Compound; Symmetry; Case; Functional; Remark; Result
triclinic ZrSeTe; P-1, triclinic; -; rev-vdW-DF2; -; "ρ 5.943 g cm⁻³; nearest-neighbor distance averaged over all atoms 2.758 Å; a 3.848 Å; lattice parameter b 6.673 Å; lattice constant c 7.461 Å; mean Zr-site bond distance (CN = 9) 3.126 Å"
rhombohedral BiNiO3 (bismuth nickel oxide); R3c, rhombohedral; uniaxial [0001] strain of -1%; PET-OMAD-S (machine-learned potential); -; "strain energy Es 0.497 meV atom⁻¹; axial stress under uniaxial loading (tensile positive) -1.386 GPa"
alpha-SrSiO3; -; uniaxial [010] strain of +2.4%; GGA-PBEsol; doubtful; direction-averaged hole mass mh (harmonic mean) 4.398 m0
CsSrH3; Pm-3m; +2% uniaxial strain along [001]; r²SCAN; -; "strain energy Es 0.874 meV atom⁻¹; axial stress under uniaxial loading (tensile positive) 0.829 GPa"
cubic Co3NiAl4 intermetallic; Im-3m, cubic; -; MS-B86bl; doubtful; V/N 11.6 Å^3/atom
tetragonal CaFePdGe2 (calcium iron palladium germanide); I-4m2, tetragonal; -; r²SCAN; not the ground state; "c13 71.98 GPa; c33 151.5 GPa; c44 43.10 GPa; largest single-site spin moment (m_max) 2.952 Bohr magnetons; Poisson's ratio (Voigt–Reuss–Hill average) 0.306; polycrystalline P-wave velocity 4.792 km/s"
trigonal PbHg2Se2Te; P3m1, trigonal; -; r²SCAN; -; "ρ 9.161 g cm⁻³; a 4.256 Å; mean Hg-site bond distance (CN = 6) 2.952 Å"
triclinic C18H4Cl4Sb4S4; P-1, triclinic; -; LDA; doubtful: it includes the strain energy of another functional's geometry; E_f 0.26 eV/atom
FeCuC5N6O; I4mm; -; WC; -; net magnetic moment μ 0.07 Bohr magnetons per atom
SbInPAs; R3m; -; rev-vdW-DF2; -; "density of states N(E) averaged over approximately EF ± 0.2 eV 0.189 states/eV per atom; mean carrier speed at the Fermi energy 4.416 10⁵ m/s"
rhombohedral SiCl3; R-3, rhombohedral; ε_biax = -2.4% in the (0001) plane; PET-MAD-S 1.6+D3(BJ) (machine-learned potential); -; "strain energy Es 2.313 meV atom⁻¹; direction-averaged in-plane stress σip (positive for tension) -0.601 GPa"
tetragonal In2Ag2Sn3 intermetallic; I4/mmm, tetragonal; -; HSE; -; density of states N(E) averaged over approximately EF ± 0.2 eV 0.340 states/eV per atom